Computed values

fct PtFe, 2 GPa
functional: GGA-PBEsol
orbital moment of the most magnetic element: 0.061 μB

IrCo5Al6 (Cmmm)
functional: GGA-PBEsol
lattice constant a: 4.041 Å
lattice constant b: 12.12 Å
lattice constant c: 5.715 Å
density: 7.699 g/cm³
mean distance to the nearest neighbour: 2.440 Å

monoclinic Cr2Sc2CSi2 (C2/m), 16 GPa
functional: r2SCAN meta-GGA
lattice constant a: 10.05 Å
lattice constant b: 3.372 Å
lattice constant c: 6.504 Å
density: 4.769 g/cm³
mean distance to the nearest neighbour: 2.107 Å
shortest distance from Cr to its first shell of neighbours: 1.840 Å

orthorhombic Cu2Nb (Immm)
functional: DFT-LDA
formation energy: 0.11 eV per atom

Sr3CaZr4O12 (P-42m)
functional: HSE06 hybrid DFT
theoretical smallest direct gap: 5.355 eV

tetragonal VBaO2H (P4/mmm)
functional: GGA-PBEsol
formation energy: -1.97 eV per atom

tetragonal WHfO4 (P4/nmm), biaxial ε∥ = +1%, (001) plane
functional: PET-OMat-S (machine-learned potential)
energy relative to the unstrained cell: 3.844 meV/atom
mean in-plane stress, positive in tension: 5.571 GPa

tetragonal ordered Sr0.5Ca0.5Pt2Sb2 (P4mm), biaxial ε∥ = +4.5%, (001) plane
functional: OFR2
mean in-plane stress, positive in tension: 3.253 GPa

Y4AuZn (P4/mmm)
functional: SCAN
formation energy: -0.51 eV per atom

tetragonal TaYO4 (I41/a), 20 GPa
functional: r2SCAN meta-GGA
lattice constant a: 5.047 Å
lattice constant c: 10.38 Å
density: 8.386 g/cm³
mean distance to the nearest neighbour: 1.941 Å
mean distance from the Y site to its 8 nearest neighbours: 2.264 Å
measured: TaYO4 (phase not stated) at ambient pressure: density 7.5 g/cm³ (Nb-activated phosphor)

orthorhombic C2H6Cl5TaSe (Cmc21)
functional: DSH
theoretical band gap: 4.68 eV

hexagonal BaF2, 4 GPa
functional: DFT-LDA
electron effective mass: 0.52 electron masses

orthorhombic Cr2TaC (Cmmm)
functional: GGA-PBEsol
volume: 11.6 Å³ per atom

trigonal Mn4WNb (P-3m1), ε_biax = +3% in the (0001) plane, all other strains zero
functional: HSE06 hybrid DFT
energy relative to the unstrained cell: 42.96 meV/atom
mean in-plane stress, positive in tension: 17.44 GPa

Ge2S2SeTe (Cm), at 1 GPa
functional: rev-vdW-DF2
lattice constant a: 14.24 Å
lattice constant b: 3.475 Å
lattice constant c: 6.633 Å
density: 5.194 g/cm³
mean distance to the nearest neighbour: 2.508 Å
mean distance from the Ge site to its 6 nearest neighbours: 2.650 Å

tetragonal GaCd2LiTe4 (I-42m)
functional: PBEsol+D3(BJ)
formation energy: -0.40 eV per atom